According to r2SCAN + spin-orbit coupling, conduction-band electrons in triclinic ruthenium tetraphosphide (remark: The undoped crystal's own electrons and holes change the coefficient by 10 μV/K or more up to 10¹⁸ per cm³ at 900 K, and the second set's often at heavier doping and lower temperature too. Those values hang on the gap, and on giving electrons and holes the same relaxation time. r2SCAN usually makes a gap too narrow. HSE06 gives these bands a gap of 1.92 eV) has a S at carrier concentration 1e+18 cm⁻³ and T = 300 K of -485 μV K⁻¹, a S at carrier concentration 1e+19 cm⁻³ and T = 300 K of -293 μV K⁻¹, a S at carrier concentration 1e+20 cm⁻³ and T = 300 K of -144 μV K⁻¹ and a S at carrier concentration 1e+21 cm⁻³ and T = 300 K of -66 μV K⁻¹.
According to r2SCAN+rVV10, monoclinic SeSnTe [#12] has a phonon free energy Fph(50 K) of 20 meV/atom, a phonon free energy Fph(100 K) of 13 meV/atom, a phonon free energy Fph(200 K) of -15 meV/atom, a phonon free energy Fph(298 K) of -54 meV/atom, a phonon free energy Fph(600 K) of -219 meV/atom and a phonon free energy Fph(1000 K) of -497 meV/atom.